monoclinic Pd3PtGe2Si2 [Pm, no. 6]; r²SCAN; density of states within about 0.4 eV of the Fermi level 0.273 states/eV per atom
HfWO4 [Cmmm], Sn substituting for W, 1 in 4; PBEsol (remark: doubtful); density of states within about 0.4 eV of the Fermi level 0.426 states/eV per atom
Cu, (001) film, about 11 Å thick, with Au for the outermost Cu; rSCAN; density of states within about 0.2 eV of the Fermi level 0.283 states/eV per atom
rhombohedral ErTlSeTe [R3m, no. 160]; PBE (remark: doubtful); lattice constant c 23.68 Å